DFT results

When splitting of MoO(CH3)Cl2* into co-products MoOCl2* and CH3* on the (110) face of molybdenum is calculated with rev-vdW-DF2 (remark: the barrier may be far too high, as the path may not begin at the reactant's lowest pose; further bonds break past the saddle), the length of the breaking Mo-C bond in the transition state is 2.44 Å, the magnitude of the TS imaginary frequency with the slab atoms held fixed is 12 1/cm, the Bader charge on the adsorbate in the transition state (net) is -1.96 e and the change in forward activation energy on including zero-point energy is -0.03 eV.
We ran rev-vdW-DF2 on Mo(C6H6)(NH2)* dissociation to Mo(NH2)* + C6H6* on β-Mo2N(001) (Mo/N termination) (remark: DFT didn't follow the whole path) and found that its length of the breaking Mo-C bond in the transition state is 2.21 Å, its magnitude of the TS imaginary frequency with the slab atoms held fixed is 26 1/cm, its Bader charge on the adsorbate in the transition state (net) is -0.39 e and its change in forward activation energy on including zero-point energy is -0.08 eV.